First-principles data

* low-density amorphous InGaZnO4 (5.53 g/cm³), O atom (neighbours Ga at 1.86 Å (which has 4 O), Zn at 1.94 Å (4 O), Zn at 2.06 Å (4 O), Zn at 2.09 Å (5 O); 2.32 Å from the defect) at an O vacancy (charge +2; the missing O was bonded to 1 In and 3 Zn; nearest metals Zn at 2.1 Å, In at 2.2 Å, Zn at 2.7 Å, Zn at 2.8 Å and Ga at 3.3 Å): LAK ΔSCF on r2SCAN geometries (remark: not checked against measurements; a learned potential made the glass; without the cell's charged background, about 0.2 eV higher per unit of positive charge) O 1s BE shift vs. mean O BE of the defect-free film 0.88 eV
* alpha-quartz SiO2 (P3221), Zr on Si's site next to interstitial O, charge 0, atom: O with 1 O at 1.52 Å and 1 Zr at 2.04 Å, part of the defect: r2SCAN ΔSCF (remark: such values missed their lab check; less sure, as charge may have moved towards the hole) ΔBE(O 1s) vs. defect-free bulk 0.26 eV, screening contribution to the O 1s binding-energy shift with respect to the pristine crystal -1.00 eV